Compound; Case; Method; Remark; Initial-state ΔBE(O 1s) vs. the O mean in the defect-free film [eV]; Initial-state O 1s core-level binding energy shift relative to the same atom in the defect-free structure [eV]
amorphous InGaZnO4 with a low mass density of 4.75 g cm⁻³; "O atom (bonded to 1 In, 1 Ga and 1 Zn; 3.80 Å from the defect) at interstitial H (charge -1; as a hydroxyl; nearest metals Ga at 2.4 Å, In at 2.5 Å, In at 2.6 Å, In at 2.8 Å and Ga at 3.0 Å)"; r2SCAN; "not checked against measurements; a learned potential made the glass; it may ionize in a larger cell; metals trap two of the electrons, and in HSE06 such forms are almost never as stable as charge +1; without the cell's charged background, about 0.2 eV higher per unit of positive charge; with the core hole its sign may differ"; -0.96; -0.92